Within r²SCAN, YPt2GeSi (P4/nmm) is found to have an elastic constant C11 of 215 GPa, an elastic constant C12 of 94.5 GPa, an elastic constant C13 of 145 GPa, an elastic constant C33 of 226 GPa, an elastic constant C44 of 50.9 GPa and an elastic constant C66 of -0.6 GPa.
Within r²SCAN, HfTaMn2Ir2Al2 (P-4m2) is found to have an elastic constant C11 of 302 GPa, an elastic constant C12 of 67.0 GPa, an elastic constant C13 of 157 GPa, an elastic constant C33 of 220 GPa, an elastic constant C44 of 112 GPa and an elastic constant C66 of 21.7 GPa.
Within r²SCAN, Pr3ReO7 (Cmcm) is found to have an elastic constant C44 of 53.1 GPa, an elastic constant C55 of 79.7 GPa and an elastic constant C66 of 68.6 GPa.
Within r²SCAN, Zr6NbZn5 (Immm) is found to have an elastic constant C11 of 170 GPa, an elastic constant C12 of 98.9 GPa, an elastic constant C13 of 65.4 GPa, an elastic constant C22 of 137 GPa, an elastic constant C23 of 98.6 GPa and an elastic constant C33 of 177 GPa.
Within r²SCAN, Eu8In3 (P-1) is found to have an elastic constant C45 of 0.0 GPa, an elastic constant C46 of 5.2 GPa and an elastic constant C56 of 0.6 GPa.
Within r²SCAN, CaB2O2(OH)4 (C2/c) is found to have an elastic constant C11 of 147 GPa, an elastic constant C12 of 39.0 GPa, an elastic constant C13 of 32.3 GPa, an elastic constant C22 of 111 GPa, an elastic constant C23 of 60.1 GPa and an elastic constant C33 of 199 GPa.
Within r2SCAN+rVV10, La3Bi2Sb (Immm) is found to have an elastic constant C11 of 94.2 GPa, an elastic constant C12 of 14.8 GPa, an elastic constant C13 of 53.9 GPa, an elastic constant C22 of 134 GPa, an elastic constant C23 of 14.8 GPa and an elastic constant C33 of 94.1 GPa.
Within r²SCAN, Na4Al3Si3O12 (P-43n) is found to have an elastic constant C11 of 62.8 GPa, an elastic constant C12 of 14.6 GPa and an elastic constant C44 of 34.8 GPa.
Within r²SCAN, K3La(AsO4)2 (P21) is found to have an elastic constant C46 of -0.3 GPa.
hexagonal lithium zinc antimonide (P63mc) was studied in r²SCAN, where its elastic constant C11 equals 99.9 GPa, its elastic constant C12 equals 42.8 GPa, its elastic constant C13 equals 18.0 GPa, its elastic constant C33 equals 106 GPa and its elastic constant C44 equals 28.3 GPa.
Within r²SCAN, ScTi9N9 (P-1) is found to have an elastic constant C45 of -2.7 GPa, an elastic constant C46 of -10.4 GPa and an elastic constant C56 of -3.7 GPa.
Y7Pt2S2 (Imm2) was studied in r²SCAN, where its elastic constant C11 equals 129 GPa, its elastic constant C12 equals 56.9 GPa, its elastic constant C13 equals 53.1 GPa, its elastic constant C22 equals 120 GPa, its elastic constant C23 equals 36.9 GPa and its elastic constant C33 equals 80.5 GPa.